Computed values

According to r2SCAN, B at the hcp Ru Σ7(0001) twist boundary (solute coverage 0.75 atoms/nm²) (remark: this method missed its lab check) has a strongest-binding-site segregation energy, relative to the most stable site in bulk Ru (negative if bound) of -1.34 eV.